Calculated properties

Task: estimate the r²SCAN result for tetragonal SrFeAuP (P4/nmm).
Answer: mean Bader charge on strontium atoms 1.41 e, mean Bader charge on iron atoms 0.48 e, mean Bader charge on gold atoms -0.56 e and mean Bader charge on phosphorus atoms -1.33 e

Task: estimate the r²SCAN result for Nb2InC MAX phase.
Answer: mean Bader charge on niobium atoms 1.21 e, mean Bader charge on indium atoms -0.54 e and mean Bader charge on carbon atoms -1.89 e